DFT results

According to r2SCAN+rVV10, the Mo(111)/w-Al<sub>0.86</sub>Sc<sub>0.14</sub>N(0001)/Mo(111) capacitor in short circuit (8 cation planes thick, ordered alloy with zigzag chains of the rarer cation, bcc Mo strained to fit the film, abrupt single-domain model, at the interface that the polarization points toward) (remark: not checked against measurements; the electrode is strained by up to 5.8%) has a distance from the film's outermost cations to the electrode's first plane of 2.03 Å, a buckling of the electrode's first plane of 0.39 Å, a Bader charge of the nearer half of the electrode of -3.07 e/nm², a mean Bader charge of the film's outermost N of -2.31 e and a greatest height of the film's N beyond its outermost cations of -0.22 Å.
At the r2SCAN+rVV10 level, a shorted capacitor of polar (Pca21) Hf0.5Zr0.5O2 (001) between Mo(110) electrodes (8 cation planes thick, ordered alloy, bcc Mo strained to fit the film, abrupt single-domain model, polarization counted from cubic fluorite, at the interface that the polarization points away from) (remark: not checked against measurements) shows a distance from the film's outermost cations to the electrode's first plane of 2.78 Å, a buckling of the electrode's first plane of 0.27 Å, a Bader charge of the nearer half of the electrode of 3.03 e/nm², a mean Bader charge of the film's outermost O of -1.24 e and a greatest height of the film's O beyond its outermost cations of 1.47 Å.
At the r2SCAN+rVV10 level, a ferroelectric Pca2_1 Hf<sub>0.5</sub>Zr<sub>0.5</sub>O<sub>2</sub>(001) film sandwiched between W(110) electrodes under short-circuit conditions (8 cation planes thick, ordered alloy, bcc W strained to fit the film, abrupt single-domain model, polarization counted from cubic fluorite, with 1/2 O added and 1/2 H added for each outermost cation at its top interface, polarized away from the top interface, at the interface that the polarization points away from) (remark: not checked against measurements) shows a distance from the film's outermost cations to the electrode's first plane of 3.09 Å, a buckling of the electrode's first plane of 0.25 Å, a Bader charge of the nearer half of the electrode of 8.03 e/nm², a mean Bader charge of the film's outermost H of -0.46 e, a mean Bader charge of the film's outermost O of -1.22 e and a greatest height of the film's H beyond its outermost cations of 2.07 Å.
At the r2SCAN+rVV10 level, a short-circuited SrRuO<sub>3</sub>/BaTiO<sub>3</sub>/SrRuO<sub>3</sub> (001) capacitor with a tetragonal P4mm film and SrO-terminated electrodes (17 cation planes thick, ending in TiO2, at -2.2% biaxial strain, cubic perovskite SrRuO3 strained to fit the film, abrupt single-domain model, at the interface that the polarization points away from) (remark: not checked against measurements) shows a distance from the film's outermost cations to the electrode's first plane of 2.02 Å, a buckling of the electrode's first plane of 0.13 Å, a Bader charge of the nearer half of the electrode of 1.85 e/nm², a mean Bader charge of the film's outermost O of -1.30 e and a greatest height of the film's O beyond its outermost cations of 0.15 Å.
At the r2SCAN+rVV10 level, a short-circuited SrRuO<sub>3</sub>/PbTiO<sub>3</sub>/SrRuO<sub>3</sub> (001) capacitor with a tetragonal P4mm film and SrO-terminated electrodes (21 cation planes thick, ending in TiO2, cubic perovskite SrRuO3 strained to fit the film, abrupt single-domain model, at the interface that the polarization points toward) (remark: not checked against measurements) shows a distance from the film's outermost cations to the electrode's first plane of 1.93 Å, a buckling of the electrode's first plane of 0.23 Å, a Bader charge of the nearer half of the electrode of 0.18 e/nm², a mean Bader charge of the film's outermost O of -1.29 e and a greatest height of the film's O beyond its outermost cations of -0.15 Å.
At the r2SCAN+rVV10 level, a T-phase (P4mm) PbTiO<sub>3</sub> (001) layer between two grounded Pt (001) contacts (16 cation planes thick, ending in TiO2 below and PbO above, fcc Pt strained to fit the film, abrupt single-domain model, polarized away from the top interface, at the interface that the polarization points away from) (remark: not checked against measurements) shows a distance from the film's outermost cations to the electrode's first plane of 2.59 Å, a buckling of the electrode's first plane of 0.34 Å, a Bader charge of the nearer half of the electrode of 0.72 e/nm², a mean Bader charge of the film's outermost O of -1.08 e and a greatest height of the film's O beyond its outermost cations of 0.41 Å.
According to r2SCAN+rVV10, a ferroelectric Pca2_1 Hf<sub>0.5</sub>Zr<sub>0.5</sub>O<sub>2</sub>(111) film sandwiched between Ru(0001) electrodes under short-circuit conditions (6 cation planes thick, ordered alloy, hcp Ru strained to fit the film, abrupt single-domain model, polarization counted from cubic fluorite, with 1/2 O removed and 1/2 N added for each outermost cation at its top interface, polarized away from the top interface, at the interface that the polarization points away from) (remark: not checked against measurements) has a distance from the film's outermost cations to the electrode's first plane of 2.75 Å, a buckling of the electrode's first plane of 0.20 Å, a Bader charge of the nearer half of the electrode of 2.18 e/nm², a mean Bader charge of the film's outermost N of -1.30 e, a mean Bader charge of the film's outermost O of -1.28 e and a greatest height of the film's N beyond its outermost cations of 1.46 Å.